Computed values

At the HSE06-D3(BJ)//r2SCAN+rVV10 level, the reaction Sc* + 3 F* + en(g) → Sc vacancy + ScF3(en)(g) (en = ethylenediamine) at a top Sc atom (originally bonded to 5 F) on 5-coordinated surface site of ScF3 (100) (1.62 nm² supercell) (remark: not checked against measurements; includes a rearrangement of the surface; the vacancy's form may be peculiar to r2SCAN+rVV10) shows a ΔE_rxn per atom removed (overall reaction) of 3.71 eV.
According to ωB97M-V//r2SCAN+rVV10, the reaction Mn* + 2 Cl* + 2 CF3COOH(g) → Mn vacancy + Mn(CF3COO)2(g) + 2 HCl(g) at a top Mn atom (originally bonded to 5 Cl) on MnCl2 (10-14) (1.58 nm² supercell) (remark: r2SCAN+rVV10 missed its lab check on which materials etch) has a ΔE_rxn per atom removed (overall reaction) of 3.34 eV.
At the r2SCAN+rVV10 level, the reaction Zn* + 2 F* + Hhfac(g) → Zn vacancy + ZnF(hfac)(g) + HF(g) at a top Zn atom (originally bonded to 5 F) on ZnF2 (101) (1.32 nm² supercell) (remark: this method missed its lab check on which materials etch) shows a ΔE_rxn per atom removed (overall reaction) of 3.20 eV.
According to RPBE//r2SCAN+rVV10, the etch reaction SnF4(s) + 3 HNMe2(g) → SnF(NMe2)3(g) + 3 HF(g) of crystalline SnF4 in I4/mmm (remark: only r2SCAN+rVV10 has a lab check's verdict) has a ΔE_rxn per atom removed (overall reaction) of 2.21 eV.
According to rev-vdW-DF2//r2SCAN+rVV10, the reaction Sr* + 2 F* + NH3(g) → Sr vacancy + SrF(NH2)(g) + HF(g) at a top Sr atom (originally bonded to 7 F) on SrF2(111) (1.29 nm² cell) (remark: r2SCAN+rVV10 missed its lab check on which materials etch) has a ΔE_rxn per atom removed (overall reaction) of 7.86 eV.
According to RPBE//r2SCAN+rVV10, the reaction Sn* + 4 F* + PEt3(g) → Sn vacancy + SnF4(PEt3)(g) at a top Sn atom (originally bonded to 5 O and 1 F) on SnO2(110) (rutile, fluorinated, F coverage 9.3 nm⁻²) (1.29 nm² supercell) (remark: not checked against measurements; sensitive to the slab's thickness) has a ΔE_rxn per atom removed (overall reaction) of 1.56 eV.
At the RPBE//r2SCAN+rVV10 level, the reaction Ga* + 3 F* + 2 Zn(C2H5)2(g) → Ga vacancy + GaF(C2H5)2(g) + 2 ZnF(C2H5)(g) at a top Ga atom (originally bonded to 5 F) on amorphous-phase GaF3 (1.39 nm² supercell) (remark: r2SCAN+rVV10 missed its lab check on which materials etch; one site of one small amorphous model) shows a ΔE_rxn per atom removed (overall reaction) of 0.82 eV.
According to r2SCAN+rVV10, the reaction Zr* + 4 F* + 2 pyridine(g) → Zr vacancy + ZrF4(py)2(g) (py = pyridine) at a top Zr atom (originally bonded to 6 F; already out on the surface, 6.4 Å from its lattice site) on fluorinated m-ZrO2(-111), F areal density 18.0 × 10¹⁴ cm⁻² (rebuilt surface structure, A_cell = 1.33 nm²) (remark: not checked against measurements; the surface has many rebuilt forms, and lower ones may exist; the surface is metastable, as it has a lower form) has a ΔE_rxn per atom removed (overall reaction) of 0.38 eV.
According to ωB97M-V//r2SCAN+rVV10, the etch reaction MgF2(s) + 2 CH3SH(g) → Mg(SCH3)2(g) + 2 HF(g) of crystalline MgF2 in P42/mnm (remark: only r2SCAN+rVV10 has a lab check's verdict) has a ΔE_rxn per atom removed (overall reaction) of 5.59 eV.
At the RPBE//r2SCAN+rVV10 level, the reaction Al* + 3 F* + 3 CF3COOH(g) → Al vacancy + Al(CF3COO)3(g) + 3 HF(g) at a top Al atom (originally bonded to 5 F) on α-AlF3(01-12) at its fivefold site (1.92 nm² cell) (remark: r2SCAN+rVV10 missed its lab check on which materials etch) shows a ΔE_rxn per atom removed (overall reaction) of 3.71 eV.
According to RPBE//r2SCAN+rVV10, the etch reaction LaCl3(s) + H(Me2amd)(g) → LaCl2(Me2amd)(g) + HCl(g) (Me2amd = N,N'-dimethylacetamidinate) of crystalline LaCl3 in P63/m (remark: only r2SCAN+rVV10 has a lab check's verdict) has a ΔE_rxn per atom removed (overall reaction) of 1.79 eV.
According to r2SCAN+rVV10, the reaction Ti* + 4 F* + 3 SiH4(g) → Ti vacancy + TiH3F(g) + 3 SiH3F(g) at a top Ti atom (originally bonded to 4 O and 2 F) on fluorinated anatase TiO2(101), with 10.3 F per nm² (1.16 nm² cell) (remark: this method missed its lab check on which materials etch) has a ΔE_rxn per atom removed (overall reaction) of 6.90 eV.
According to ωB97M-V//r2SCAN+rVV10, the etch reaction HfF4(s) + 4 H2O(g) → Hf(OH)4(g) + 4 HF(g) of bulk HfF4 in C2/c (remark: only r2SCAN+rVV10 has a lab check's verdict) has a ΔE_rxn per atom removed (overall reaction) of 4.89 eV.